Simulation summary

scalar-relativistic PBE0 gives a pair of neutral Ni and Pb atoms in vacuum (lowest electronic state found, head-on collision, by centre-of-mass energy) (remark: not checked against measurements) a distance of closest approach (at 1000 eV) of 0.667 Å and a distance of closest approach (at 3000 eV) of 0.4906 Å.

scalar-relativistic MP2 predicts that a pair of neutral Fe and Sr atoms in vacuum (lowest electronic state found, head-on collision, by centre-of-mass energy) (remark: not checked against measurements; less sure, as one determinant describes the pair poorly; far from CCSD(T), as second order isn't enough) has a distance of closest approach (at 1 eV) of 1.911 Å and a distance of closest approach (at 3 eV) of 1.651 Å.

scalar-relativistic ωB97M-V predicts that a pair of neutral Cr and Co atoms in vacuum (lowest electronic state found, head-on collision, by centre-of-mass energy) (remark: not checked against measurements) has a distance of closest approach (at 1 eV) of 1.804 Å, a distance of closest approach (at 3 eV) of 1.595 Å, a distance of closest approach (at 10 eV) of 1.318 Å, a distance of closest approach (at 30 eV) of 1.117 Å, a distance of closest approach (at 100 eV) of 0.899 Å and a distance of closest approach (at 300 eV) of 0.699 Å.

scalar-relativistic MP2 gives a pair of neutral Cr and Sn atoms in vacuum (lowest electronic state found, head-on collision, by centre-of-mass energy) (remark: not checked against measurements) a distance of closest approach (at 1 eV) of 2.064 Å, a distance of closest approach (at 3 eV) of 1.909 Å, a distance of closest approach (at 10 eV) of 1.660 Å, a distance of closest approach (at 30 eV) of 1.407 Å, a distance of closest approach (at 100 eV) of 1.114 Å and a distance of closest approach (at 300 eV) of 0.847 Å.